First-principles data

Crystal, Symmetry, System, Theory, Result, observed
Sn3Ge2SiN8, C2/m, "In substituting for Sn (6-fold site), 1 in 6", HSE03, theoretical widest band gap in the vicinity of the Fermi level 1.145 eV; theoretical gap between the highest occupied and lowest unoccupied levels 0.000 eV; M_tot per cell 1 μB; highest spin magnetic moment among all atomic sites 0.153 μB, -
molybdenite (MoS2), P6_3/mmc, -, HSE06, theoretical widest band gap in the vicinity of the Fermi level 1.472 eV; theoretical gap between the highest occupied and lowest unoccupied levels 1.472 eV, -
ordered Si0.5Ge0.5, Amm2, "Ga(Si) defect (next to 4 Ge), in-plane biaxial strain of -1.2%, (100) orientation (pseudocubic {110}), 1-in-16 substitution", PBE, theoretical widest band gap in the vicinity of the Fermi level 0.250 eV; theoretical gap between the highest occupied and lowest unoccupied levels 0.000 eV, "Si0.5Ge0.5 (alloy, amorphous): optical gap = 1.43 eV (film, hydrogenated a-Si,Ge:H, about 50 at.% Ge, magnetron sputtered, Tauc plot)"
matlockite-type SrFCl, P4/nmm, "O(F) defect, x_O = 12.5%", HSE06@PBE, theoretical widest band gap in the vicinity of the Fermi level 4.406 eV; theoretical gap between the highest occupied and lowest unoccupied levels 2.636 eV; M_tot per cell 1 μB; highest spin magnetic moment among all atomic sites 0.447 μB, -
ordered AlAs0.5P0.5, P-4m2, "Al(As)⁰ defect, supercell of 32 atoms", LAK, theoretical widest band gap in the vicinity of the Fermi level 0.513 eV; theoretical gap between the highest occupied and lowest unoccupied levels 0.513 eV, -
ilmenite LiNbO3, -, -, PBE, theoretical widest band gap in the vicinity of the Fermi level 3.953 eV; theoretical gap between the highest occupied and lowest unoccupied levels 3.953 eV, "LiNbO3 (R3c): optical gap = 3.78 eV (single crystal, indirect, non-reduced crystal, optical absorption)"
ordered MgSi0.5Ge0.5O3, Cm, "Va(O)⁰ defect (site 6 of 6), supercell of 30 atoms", HSE06@PBE, theoretical widest band gap in the vicinity of the Fermi level 3.314 eV; theoretical gap between the highest occupied and lowest unoccupied levels 3.314 eV, -
MgZn5O6, P3m1, "S(O) defect (site 2 of 6), site fraction 1/18", HSE06@PBE, theoretical widest band gap in the vicinity of the Fermi level 2.423 eV; theoretical gap between the highest occupied and lowest unoccupied levels 2.423 eV, -
InGa3GeO8, P1, -, HSE06@PBE, theoretical widest band gap in the vicinity of the Fermi level 3.633 eV; theoretical gap between the highest occupied and lowest unoccupied levels 3.633 eV, -
InSi26C27, F-43m, -, HSE06, theoretical widest band gap in the vicinity of the Fermi level 1.660 eV; theoretical gap between the highest occupied and lowest unoccupied levels 0.000 eV; highest spin magnetic moment among all atomic sites 0.096 μB, -
SiC, P3m1, -, r²SCAN, theoretical widest band gap in the vicinity of the Fermi level 2.123 eV; theoretical gap between the highest occupied and lowest unoccupied levels 2.123 eV, "SiC (6H, P63mc): band gap = 3.05 eV"
ordered InP0.2As0.8, Cm, "Sb(As) defect (site 1 of 4), site fraction 1/12", PBEsol0, theoretical widest band gap in the vicinity of the Fermi level 1.035 eV; theoretical gap between the highest occupied and lowest unoccupied levels 1.035 eV, -